## alpha-gallium(III) nitride, iron–nitrogen complex (Fe(Ga)–N(i)), charge +2, spin 2, about C1 symmetry, nucleus: Fe with 5 N at 1.93 to 2.04 Å, part of the defect and with the most spin
DD-PBE0 on HSE06 geometries results
remark: transition-metal guests' couplings missed their lab check; may be spin-contaminated; the orbital term is left out, and may be large
isotropic ⁵⁷Fe hyperfine coupling a: -9.81 MHz
axial ⁵⁷Fe hyperfine coupling b (A∥ = a + 2b): 2.38 MHz